Calculated properties

Crystal & Symmetry & System & Method & Remark & Result \\
\hline
Co & P6$_{3}$/mmc, hexagonal & decohesion at a (0001) layer of lanthanum atoms substituting for cobalt, 4.78 La per nm² or 1 per 4 primitive cells of the plane, neutral cell, cut between atomic planes 1.98 Å apart & PBEsol & - & energy per unit area to pull the two half-crystals rigidly apart by 0.25 Å 0.265 J/m^2; energy per unit area to pull the two half-crystals rigidly apart by 0.45 Å 0.690 J/m^2; energy per unit area to pull the two half-crystals rigidly apart by 0.6 Å 1.050 J/m^2; energy per unit area to pull the two half-crystals rigidly apart by 0.65 Å 1.170 J/m^2; energy per unit area to pull the two half-crystals rigidly apart by 0.9 Å 1.752 J/m^2; energy per unit area to pull the two half-crystals rigidly apart by 1.4 Å 2.660 J/m^2 \\
formation of CH$_{2}$CHCH$_{2}$* and H* from CH$_{3}$CHCH$_{2}$* on the Al/Co-terminated CoAl(110) slab with AlCl preadsorbed at a surface density of 6.6 nm⁻² & - & 0.91 nm² cell & optB88-vdW//rev-vdW-DF2 & the same calculation in rev-vdW-DF2 missed its lab check on clean surfaces' barriers; an adsorbed state may be short-lived; the layer rearranges into a higher form than its reference, and a lower one may exist & activation barrier for the back reaction starting from separately adsorbed products 1.10 eV \\
amorphous InGaZnO4 (cooled at 270 K/ps) & - & O atom (neighbours Ga at 1.85 Å (which has 4 O), Ga at 1.95 Å (5 O), Zn at 2.10 Å (4 O), In at 2.24 Å (5 O); 2.92 Å from the defect) at an O vacancy (charge +2; the missing O was bonded to 2 In and 1 Ga; nearest metals In at 2.6 Å, In at 2.6 Å, Zn at 2.8 Å, In at 2.9 Å and Ga at 3.1 Å), 1 eV broadening, energy scale calibrated to ZnO's measured peak & LAK with a full core hole on r²SCAN geometries & not checked against measurements; a learned potential made the glass & cross section at the 1st of 3 maxima in the O K-edge NEXAFS spectrum 1.47 Mb; O K-edge absorption cross section at the 2nd of 3 peaks 0.57 Mb; O K-edge XANES intensity at the top of peak 3 of 3 (as a cross section) 0.47 Mb \\
hexagonal GeO$_{2}$ & - & point defect $\mathrm{Y_{Ge}}$, charge +1, spin 1, about C1 symmetry, nucleus: Y with 7 O at 2.01 to 2.87 Å, part of the defect, 3.27 Å from the atom with the most spin & DD-PBE0 on HSE06 geometries & a lower, rearranged state exists; the ground state is unsure & N↑ − N↓ in the atom's Voronoi cell -0.006 electrons \\
amorphous In-Zn oxide (In:Zn = 1:3) & - & O atom (bonded to 2 In and 2 Zn; 3.84 Å from the defect) at an O vacancy holding one H (charge +1; as H on metal; the missing O was bonded to 3 In and 1 Zn; nearest metals In at 2.0 Å, In at 2.3 Å, Zn at 2.6 Å, In at 2.7 Å and In at 3.6 Å) & HSE06 on r²SCAN geometries & such values missed their lab check; a learned potential made the glass & ¹⁷O quadrupole coupling C_Q (eQV_zz/h) 1.89 MHz \\
monoclinic HfO$_{2}$ & P2$_{1}$/c, monoclinic & $\mathrm{W_{Hf}}$-$\mathrm{Si_{Hf}}$ complex, charge 0, spin 1, about C1 symmetry, nucleus: Hf with 7 O at 2.07 to 2.30 Å, 3.33 Å from the atom with the most spin & r²SCAN on HSE06 geometries & - & N↑ − N↓ in the atom's Voronoi cell 0.006 electrons \\
Ge(110), with one H on each top Ge atom, after adsorbing 0.7 HF per nm² & - & reaction HF(g) → HF(surface, split or whole), 1.36 nm² cell & RPBE//r²SCAN+rVV10 & r2SCAN+rVV10 missed its lab check on metals; a rebuilt layer, which a real surface needn't reach & integral reaction energy at this coverage, averaged from zero coverage 0.36 eV \\
a-In–Ga–Zn–O with cation ratio In:Ga:Zn = 1:2:1 & - & Ga atom (bonded to 4 O and 1 H; to 4 O without the defect; 1.86 Å from the defect) at interstitial H (charge -1; as H on metal; nearest metals Zn at 1.6 Å, Ga at 1.9 Å, Ga at 3.0 Å, Ga at 3.1 Å and Ga at 3.2 Å) & r²SCAN & such values missed their lab check; a learned potential made the glass; usually not the lowest form at this charge & C_Q(⁷¹Ga) 17.1 MHz; quadrupolar asymmetry parameter η$_{Q}$ 0.35 \\
reaction Sc(acac)3* → Sc(acac)2* + acac* on Al/Sc-terminated Al3Sc(111) precovered with 10.3 Sc per nm² & - & 2.03 nm² cell, acac: acetylacetonate & optB88-vdW//rev-vdW-DF2 & the same calculation in rev-vdW-DF2 missed its lab check on clean surfaces' barriers; the saddle has no imaginary mode on a rigid slab & transition-state energy referenced to the vapor-phase reactant -11.58 eV \\
a free-standing (-111) film of 6 cation layers cut from monoclinic (P21/c) HfO2 & - & with 2 H2O taken up on each face, doped with 2 Gd for Hf and 1 O vacancy per 44 Å² cell, dopants in the second cation layer & r²SCAN on r²SCAN+rVV10 geometries & the same calculation in r2SCAN+rVV10 missed its lab check & segregation energy relative to the film center (negative if favorable) -0.275 eV per Gd \\
cyclo[CCCCHCHCH](ads) on Rh(100) & - & - & optB88-vdW//rev-vdW-DF2 & the same calculation in rev-vdW-DF2 missed its lab check & E$_{form}$ using CH$_{4}$ gas and H$_{2}$ gas as references 7.08 eV \\
Zr substituting for Al at the Σ5 (210)[001] symmetric tilt grain boundary in CsCl-type NiAl & - & one Zr atom per 0.37 nm² of boundary, pulled along its normal at 0 K with the lateral lattice held, 88-site bicrystal 5.7 Å across at its narrowest with boundaries 14 Å apart, strain counted from the clean bicrystal's length, tension positive & r²SCAN & not fully relaxed & normal component of stress at 15% extension 12.3 GPa; normal component of stress at 21% extension 12.0 GPa \\
bare W(110) & - & surface W atom (bonded to 10 W, and to Cl and Ti of the adsorbate; 0.1 Å above the adsorbate-free surface's top heavy atom; one of 2 alike) beside the adsorbed product of the step TiCl3* → TiCl2* + Cl* (earlier: TiCl4 dissociates at its bond to Cl), coverage 0.88 per nm² & PBEsol ΔSCF on r²SCAN+rVV10 geometries & its lab check passed, but had no case like this; the product may have lower forms & W 4f7/2 BE (vs. E$_{F}$, one-point calibration to experiment) 31.35 eV; W 4f7/2 relative binding energy (substrate line set to zero) -0.04 eV \\
a-In–Ga–Zn–O with cation ratio In:Ga:Zn = 1:1:2 & - & Zn atom (bonded to 4 O; 2.49 Å from the defect) at an O vacancy holding two H (charge 0; as two H on metals; the missing O was bonded to 1 In, 1 Ga and 2 Zn; nearest metals In at 2.1 Å, Zn at 2.1 Å, Zn at 2.1 Å, Ga at 2.5 Å and Zn at 3.4 Å) & r²SCAN & such values missed their lab check; a learned potential made the glass & ⁶⁷Zn quadrupole coupling constant (C_Q) -16.6 MHz; quadrupolar asymmetry parameter η$_{Q}$ 0.54 \\
bare Ir(111) & - & band of the bend of CH bonded to two C and Pt (the 3rd highest in wavenumber of 4 such; one mode per cell) at the reacting site after the step Pt(MeCp)Me3 → C9H15Pt* + H* (Pt(MeCp)Me3 dissociates at a C-H bond of the ring's methyl), 1.0 nm² cell & rev-vdW-DF2 & not checked against measurements; the product may have lower forms & infrared band strength per cell for out-of-plane polarisation 0.0 km/mol \\
a-Y$_{2}$O$_{3}$ & - & one N2 molecule, at one cell's bottleneck, in a ring of 4 Y and 4 O atoms, centred 1.91 Å from the nearest atom of the undisturbed glass, closest contact N to O 2.32 Å, at the transition state & r²SCAN+rVV10 & a learned potential made the glass & highest harmonic frequency of the guest (host atoms fixed) 2280 cm-1; 2nd highest harmonic eigenfrequency of the guest with the glass immobilised 370 cm-1; 3rd highest harmonic frequency from the guest-only partial Hessian 350 cm-1; 4th largest harmonic wavenumber of the guest species with the host immobilized 270 cm-1; 5th largest harmonic wavenumber of the guest species with the host immobilized 180 cm-1 \\
thermal ALD of Ti5Si3 on Si/Ti-terminated Ti5Si3(0001) from Ti(N(CH3)2)2Cl2, then SiH4 & - & doses: 10 Pa for 2 s then 100 Pa for 10 s, with 5 s purges & a mean-field microkinetic model on r²SCAN+rVV10//rev-vdW-DF2 (worse than guessing on published processes) & this model missed its lab check; growth from the precursor alone may be false; the model has no sink for the precursor's carbon, so any that stays limits growth; no growth of Ti5Si3, with solid TiN favoured; that may be false, as this functional puts deposition too far uphill & net Si atom uptake per ALD cycle at 100 °C 0.00 atoms/nm²; net Ti atom uptake per ALD cycle at 100 °C 0.00 atoms/nm² \\
a-GaZnO (Ga:Zn = 1:5) & - & O atom (bonded to 4 Zn; 2.88 Å from the defect) at interstitial H (charge -1; as H on metal; nearest metals Zn at 1.7 Å, Zn at 1.7 Å, Ga at 2.9 Å, Zn at 3.2 Å and Zn at 3.2 Å) & r²SCAN & not checked against measurements; a learned potential made the glass; usually not the lowest form at this charge; without the cell's charged background, about 0.2 eV higher per unit of positive charge; with the core hole its sign may differ & initial-state chemical shift of the O 1s binding energy from its mean in the defect-free film -0.30 eV; defect-induced initial-state shift in the O 1s binding energy of the same atom -0.39 eV \\
GaF3(01-12) at its sixfold site & - & reaction Ga* + 3 F* + 2 HBr(g) → Ga vacancy + GaFBr2(g) + 2 HF(g) at a top Ga atom (originally bonded to 6 F), 2.01 nm² cell & RPBE//r²SCAN+rVV10 & r2SCAN+rVV10 missed its lab check on which materials etch & overall reaction energy per removed atom 1.01 eV \\
the reaction TaH3Cp2* → TaH3(Cp)* + (Cp)* on N-terminated ε-TaN(10-11) & - & - & harmonic transition-state theory on RPBE//rev-vdW-DF2 & an adsorbate's ring lies on the surface, and has nearly left its metal; it probably has a faster way to split & log10 of the rate constant of the forward reaction in s⁻¹ at 200 °C 9.0; log10 of the rate constant of the forward reaction in s⁻¹ at 300 °C 9.8; log10 of the rate constant of the forward reaction in s⁻¹ at 400 °C 10.4 \\
monoclinic ZrO2 & P21/c & Mg on Zr's site next to N on O's site, charge +2, spin 1/2, on the O site with 3 Zr at a mean 2.09 Å, about C1 symmetry, nucleus: O with 1 N at 1.36 Å and 2 Zr at 2.17 to 2.28 Å, 1.36 Å from the atom with the most spin & r²SCAN on HSE06 geometries & - & C$_{Q}$(¹⁷O) -11.5 MHz; N↑ − N↓ in the atom's Voronoi cell 0.130 electrons \\
the transition state of the gas-phase protolysis MoF5 + N2H4 → Mo(NH2NH)F4 + HF & - & doublet path & ωB97X-D3(BJ) & - & magnitude of ν$_{imag}$ 670 cm-1; total Hirshfeld charge of the reactant 1 fragment -0.36 e; fragment spin population of reactant 1 0.99 \\
a-GaZnO (Ga:Zn = 1:2) & - & O atom (bonded to 1 Ga and 2 Zn; 3.05 Å from the defect) at an O vacancy holding one H (charge +1; as H on metal; the missing O was bonded to 1 Ga and 2 Zn; nearest metals Ga at 1.8 Å, Zn at 1.9 Å, Zn at 2.6 Å, Zn at 3.4 Å and Ga at 3.4 Å) & r²SCAN & such values missed their lab check; a learned potential made the glass & ¹⁷O quadrupole coupling C_Q (eQV_zz/h) -4.08 MHz; quadrupolar asymmetry parameter η$_{Q}$ 0.86 \\
bilayer of H-WSeTe (Se-W-Te from the bottom) on H-WSeTe (Te-W-Se from the bottom) in AbA BcB stacking & - & sites lettered from the bottom, anions in capitals & LDA & not checked against measurements & calculated bandgap energy 0.68 eV \\